With HSE06 on r²SCAN geometries, we obtain for an H atom (neighbours Ga at 1.64 Å (which has 3 O), Zn at 1.78 Å (3 O); nearest O at 2.77 and 2.78 Å) at an O vacancy holding two H (charge 0; as two H on metals; the missing O was bonded to 2 Ga and 1 Zn; nearest metals Ga at 1.8 Å, Zn at 2.0 Å, Zn at 2.5 Å, Zn at 2.6 Å and Zn at 3.5 Å) in amorphous oxide of Ga and Zn in the atomic ratio 1:2 (remark: such values missed their lab check, which had only other elements; a learned potential made the glass; includes a lasting rearrangement of the glass) a C_Q(²H) of 0.056 MHz and an asymmetry η_Q of the quadrupole coupling tensor of 0.65.
With r²SCAN with HSE06 band edges, we obtain for the point defect Pb_Ga in corundum-type Ga2O3 (in the growth that favours it most, with chemical potentials relative to the elements of -1.47 eV for Pb and -3.53 eV for Ga) (remark: not checked against measurements) a defect formation energy of the +1 charge state for E_F at the valence band edge of -0.86 eV, a defect formation energy of the 0 charge state for E_F at the valence band edge of 2.72 eV, a defect formation energy of the -1 charge state for E_F at the valence band edge of 6.35 eV and a ΔH_f (E_F = E_VBM + E_g/2) of 1.46 eV.
With HSE06 on r²SCAN+rVV10 geometries, we obtain for (La,Si):Hf0.5Zr0.5O2, tetragonal P42/nmc, 12.5% La plus 6.25% Si cation-site substitution with compensating vacancies on 3.12% of O sites (stress-free, one quasi-random Hf13Zr13La4Si2O62 cell) (remark: the same calculation in r2SCAN+rVV10 missed its lab check; the tetragonal cell is distorted, and is tetragonal only on average) a relative energy with respect to the ferroelectric Pca2_1 phase of -49.6 meV per formula unit.
With PBEsol ΔSCF on r²SCAN+rVV10 geometries, we obtain for a C atom (in C14H17Ru; bonded to H, 2 C and Ru; one of 5 alike) of the adsorbed product of the step Ru(EtCp)2 → C14H17Ru* + H* (Ru(EtCp)2 dissociates at a C-H bond of an ethyl's CH3) on pristine Ru(0001) (coverage 0.99 per nm²) (remark: its lab check passed, but had no case like this; the product may have lower forms; the hole is probably overscreened in this small cell; a charge-transfer final state, so the main line may lie higher) a binding energy of the C 1s photoemission line (zero at the Fermi level, calibrated using one measured line) of 285.35 eV.
Calculations on a C atom (in C12H14Hf; bonded to H, 2 C and Hf; one of 8 alike) of the adsorbed product of the step O-H* + O-Hf(MeCp)2(OMe)* → (O)2Hf(MeCp)2* + MeOH (earlier: Hf(MeCp)2Me(OMe) binds at O-H and loses Me as CH4) on surface-hydroxylated m-HfO2(-111) (2.3 OH_t and 2.3 OH_br per nm²) (coverage 0.76 per nm²) with PBEsol ΔSCF on r²SCAN+rVV10 geometries (remark: not checked against measurements; the product may have lower forms) yield a core-level C 1s binding-energy shift (relative to C bonded to H, 2 C and Hf in gaseous Hf(MeCp)2Me(OMe), 1.42, 1.42 and 2.50 Å from its heavy neighbours) of -0.18 eV.
Calculations on the reaction [TiF2(OH)2(H2O)2] + HF ⇌ [TiF3(OH)(H2O)2] + H2O in aqueous solution with ωB97M-V/C-PCM//B3LYP-D4 with no outer waters (remark: not checked against measurements, and ωB97M-V/SMD's mean absolute error on binding constants is 8.1 log units) yield a log K at 25 °C of 8.1.
With RPBE on r²SCAN geometries, we obtain for the point defect Ni_Ti in TiC (Fm-3m, no. 225) (remark: not checked against measurements) a Ni impurity formation energy, referenced to bulk Ni and bulk Ti of 4.62 eV.
Calculations on a Zn atom (bonded to 5 O; 3.11 Å from the defect) at an O vacancy (charge 0; the missing O was bonded to 3 In and 1 Zn; nearest metals In at 1.7 Å, In at 2.1 Å, Zn at 2.4 Å, In at 2.7 Å and Zn at 3.1 Å) in amorphous In-Ga-Zn oxide (In:Ga:Zn = 4:2:3) with HSE06 on r²SCAN geometries (remark: such values missed their lab check; a learned potential made the glass; it may ionize in a larger cell) yield a C_Q (e²qQ/h) of ⁶⁷Zn of -13.6 MHz.
With r²SCAN ΔSCF on r²SCAN+rVV10 geometries, we obtain for a C atom (in C7H6O; bonded to 3 C) of reacted benzaldehyde (inserted into a surface Si-Si bond) on chlorine-passivated Si(100)-2×1 surface with a single Cl on every dimer atom (coverage 0.85 per nm²) (remark: not checked against measurements; other products may be lower) a core-level C 1s binding-energy shift (relative to C bonded to 3 C in gaseous benzaldehyde) of -1.14 eV, an initial-state part of the C 1s shift (relative to C bonded to 3 C in gaseous benzaldehyde) of 0.43 eV and a final-state (screening) part of the C 1s shift (relative to C bonded to 3 C in gaseous benzaldehyde) of -1.57 eV.
With r²SCAN ΔSCF, we obtain for Mg_Ti–V_O in anatase (TiO2) (charge 0, atom: Mg with 5 O at 1.96 to 2.01 Å, part of the defect) (remark: such values missed their lab check, which had only other elements; the frozen core may make Mg's shifts 10 to 20% too large) a Mg 2p BE shift referenced to the magnesium-on-titanium defect with charge -2 of 0.44 eV, an initial-state Mg 2p binding-energy shift with respect to the Mg_Ti defect with charge -2 of 0.42 eV and a final-state component of the Mg 2p CLS (vs. Mg_Ti with q = -2) of 0.02 eV.
Calculations on substitutional As on the Si sublattice at the (211) twin boundary in C11b WSi2 (one solute atom per 0.85 nm²) with PBEsol (remark: not checked against measurements) yield a change in Griffith work of interfacial separation per solute atom (Rice-Wang, negative if embrittling), solute kept at the site where cleavage finds it of -0.33 eV.
Calculations on C_Si–Cu_i in α-quartz SiO2 (P3221, no. 154) (charge +2, C1 symmetry) with r2SCAN yield an average C–O bond length over 3 bonds to the defect C of 1.285 Å and a total spin magnetic moment of 1 μB.
With r2SCAN, we obtain for an In atom (neighbours O at 2.12, 2.13, 2.20, 2.22, 2.24 and 2.40 Å; nearest metal Zn at 3.06 Å; 4.86 Å from the defect) at an O vacancy (charge +1; the missing O was bonded to 2 In and 1 Zn; nearest metals In at 2.0 Å, In at 2.0 Å, Zn at 2.2 Å, Zn at 3.1 Å and Ga at 3.1 Å) in amorphous InGaZnO4 of low density (5.24 g/cm³) (remark: not checked against measurements; a learned potential made the glass; this method's Ga and In couplings were 30 to 70% too small in two measured radicals; the isotropic part lacks core polarization; this form is never the stable one in HSE06) an isotropic hyperfine parameter a for In-115 of 110 MHz, a ¹¹⁵In hyperfine coupling tensor principal component (smallest in magnitude) of 108 MHz, a principal hyperfine parameter A_ii of ¹¹⁵In (second largest in magnitude) of 109 MHz and a largest-magnitude eigenvalue of the In-115 hyperfine matrix of 113 MHz.
With HSE06, we obtain for Cr on W's site beside an adatom of H in free-standing monolayer 2H-WS2 (remark: such sites, shapes and spins missed their lab check) a net atomic charge of Cr from Bader analysis, charge state -1 of 1.22 e, a nearest-neighbour H–S distance in charge state -1 of 1.36 Å, a height of the H atom above the outermost atomic plane (q = -1) of 1.07 Å and a net atomic charge of H from Bader analysis, charge state -1 of 0.00 e.
With optB88-vdW//r²SCAN+rVV10, we obtain for MoCl5 adsorbed on a full inhibitor layer of 1,2,4-triazole (bound by triazole → C2H2N3* + ½ H2; 5.6 per nm²), less one molecule per cell, on clean TiN (100) facet (1.78 nm² cell) (remark: not checked against measurements) a non-dissociative adsorption energy (negative if bound) of -1.55 eV.
Calculations on RuCp2 adsorbed on bare GaAs(110) (coverage 0.74 per nm², intact) with rev-vdW-DF2//r²SCAN+rVV10 (remark: the same calculation in r2SCAN+rVV10 missed its lab check) yield a ΔE_ads (negative means binding) of -0.54 eV.